Simulation summary

crystal	case	functional	result
the first intermediate in the aqueous cleavage of the Si-O bond of Si(OH)3-OH by HF	3 further explicit waters, etchant at 1 mol/L, associative path; at this point: adduct	ωB97M-V/SMD//B3LYP-D4	WBI(Si–O_leaving) 0.51; IAO atomic charge at the Si centre 1.92 e; IAO charge on the leaving O -0.84 e; Wiberg bond index of the newly formed Si–F bond 0.48
2nd TS of Si-O scission in SiO2 wet etching (etchant NH3, water solvent, cluster model Si(OH)F2-OSiH3)	3 further explicit waters, etchant at 1 mol/L, associative path; at this point: Si-O forms	ωB97M-V/SMD//B3LYP-D4	WBI(Si–O_leaving) 0.65; IAO atomic charge at the Si centre 1.94 e; IAO charge on the leaving O -0.99 e; WBI(Si–O, forming) 0.08
first intermediate in the aqueous cleavage of the Si-O bond of Si(OSiH3)(OH)2-OSiH3 (a cluster model of SiO2) by water (helped by HF)	3 further explicit waters, etchant at 1 mol/L, associative path; at this point: adduct	ωB97M-V/SMD//B3LYP-D4	WBI(Si–O_leaving) 0.59; IAO atomic charge at the Si centre 1.88 e; IAO charge on the leaving O -1.03 e
the first transition state in the aqueous cleavage of the Si-O bond of Si(OSi(OH)3)(OH)2-OSi(OH)3 (a cluster model of SiO2) by HF with H3O⁺	3 further explicit waters, etchant at 1 mol/L, its parts already together, associative path; at this point: Si-F forms and H transfer	ωB97M-V/SMD//B3LYP-D4	WBI(Si–O_leaving) 0.69; IAO atomic charge at the Si centre 1.93 e; IAO charge on the leaving O -1.01 e; WBI(Si–F, forming) 0.25